{"formula": "AuGaSe2", "sg": "Cc", "xc": "r2SCAN+rVV10", "mean on site force constant (Au) [N/m]": 99, "mean on site force constant (Ga) [N/m]": 146, "mean on site force constant (Se) [N/m]": 147}